First-principles data

We ran DSH on trigonal BBaBrO3Pb (space group P3, no. 143) and found that its calculated band gap is 6.61 eV. When tetragonal CCaNi (space group P42/mmc, no. 131) is calculated with GGA-PBEsol, the calculated band gap is 0.00 eV. We ran HSE on Cs4AsI (space group R-3m) and found that its calculated band gap is 0.38 eV. When tetragonal AgNb2 (space group I4/mmm, no. 139) is calculated with r²SCAN, the calculated band gap is 0.00 eV. When CdGaAlSSe3 (space group P1) is calculated with HSE, the calculated band gap is 2.97 eV. We ran HSE on cubic H6Li2Pt (space group Fm-3m, no. 225) (+3.6% biaxial strain in the (001) plane, other dimensions held) and found that its calculated band gap is 4.00 eV. We ran rVV10 on LaF2I (space group R-3m) and found that its calculated band gap is 2.72 eV. When Sr2TlIO6 (space group R3) is calculated with evGW0@PBEsol, the calculated band gap is 4.56 eV. We ran r2SCAN+D3(BJ) on zinc-blende SrO (space group F-43m) and found that its calculated band gap is 2.92 eV. Experiment gives SrO (Fm-3m) a band gap of 5.77 eV. We ran HISS on Ti2AlN (space group P63/mmc) (-1% uniaxial strain along [1-100]) and found that its calculated band gap is 0.00 eV. Measurements on unstrained Ti2AlN (MAX phase, P63/mmc) find a band gap of 0 eV (a metal, no gap). When rhombohedral Cd4SSe2Te (space group R3m, no. 160) (+2% biaxial strain in the (10-10) plane, other dimensions held) is calculated with HISS, the calculated band gap is 1.01 eV. We ran HSE on tetragonal La2O6Sr3 (space group I4/mmm, no. 139) and found that its calculated band gap is 3.14 eV.